DFT results

We ran r²SCAN on W4MoSi (P4/nmm) and found that its energy of formation is -0.1 eV per atom.
We ran r²SCAN on SrZn2MoN4 (P41212) and found that its energy of formation is -0.6 eV per atom.
We ran r2SCAN+U on AgV2O5 (Pmmn) and found that its energy of formation is -2.0 eV per atom.
When CoNi3 (Pmma) is calculated with r²SCAN, the energy of formation is 0.0 eV per atom.
We ran r²SCAN on W2RuSi3 (P3) and found that its energy of formation is -0.3 eV per atom.
When CaTiVCoCu (Cmcm) is calculated with r²SCAN, the energy of formation is 0.0 eV per atom.
We ran r²SCAN on Ca3Y2Sb4 (P21/c) and found that its energy of formation is -1.3 eV per atom.
We ran r²SCAN on LuYMgSnO6 (P21) and found that its energy of formation is -3.1 eV per atom.
We ran r²SCAN on Lu3GaC (Pm-3m) and found that its energy of formation is -0.6 eV per atom.
We ran SCAN on CuHgF7 (P21) and found that its energy of formation is -1.3 eV per atom.
We ran r²SCAN on CuZn3O3 (Cmc21) and found that its energy of formation is -1.3 eV per atom.
When BaFe2Se4 (I422) is calculated with r²SCAN, the energy of formation is -1.0 eV per atom.
We ran r²SCAN on Ta2MoN5 (Pma2) and found that its energy of formation is -0.9 eV per atom.
We ran r²SCAN on Mn3Ni2Be20Al5 (R3m) and found that its energy of formation is -0.2 eV per atom.
We ran r²SCAN on Heusler Ni2ZrGa (Fm-3m) and found that its energy of formation is -0.5 eV per atom.
We ran r2SCAN+rVV10 on KLi2(OH)3 (P21/m) and found that its energy of formation is -1.6 eV per atom.
We ran r²SCAN on zinc blende indium(III) antimonide and found that its energy of formation is -0.3 eV per atom. Experimentally, it has a formation enthalpy of -30.5 kJ/mol, or -0.158 eV/atom (cubic, 298 K).
We ran r²SCAN on SrCa2LaNiFeNb2O12 (Cc) and found that its energy of formation is -2.9 eV per atom.
We ran r2SCAN+rVV10 on FeS2 (iron(II) disulfide) (I-42d) and found that its energy of formation is -0.2 eV per atom. Experimentally, FeS2 (pyrite, Pa-3) has a formation enthalpy of -172 kJ/mol, or -0.594 eV/atom (298 K).
When MgSc2TaS6 (C2/m) is calculated with r2SCAN+rVV10, the energy of formation is -1.8 eV per atom.
We ran r2SCAN+rVV10 on Hf3S5 (C2/c) and found that its energy of formation is -1.8 eV per atom.
When CoGaAl (P2/m) is calculated with r²SCAN, the energy of formation is -0.3 eV per atom.
When Co4Pd (I4/m) is calculated with r2SCAN+rVV10, the energy of formation is 0.1 eV per atom.
We ran r2SCAN+U on perovskite HoVO3 and found that its energy of formation is -3.3 eV per atom.